Simulation summary

Fr2PoBr4Cl2 in I4/mmm
functional: DFT-HSE06
calculated band-gap energy: 3.33 eV

TaNbNiRh in P4mm
functional: DFT-r2SCAN
Rh 4d electron count per atom (filled states): 8.3
Rh 4d-band center vs. E_F (occupied states): -3.10 eV

BaAgAu in P-6m2
functional: DFT-r2SCAN
shortest Ag–Au distance: 2.79 Å
shortest Ba–Ag distance: 3.52 Å

ordered Ba0.25Sr0.25Ca0.5Te in P2/m
functional: r2SCAN+rVV10
calculated E_g^dir: 1.86 eV
bandgap calculated with spin–orbit coupling (SOC): 1.59 eV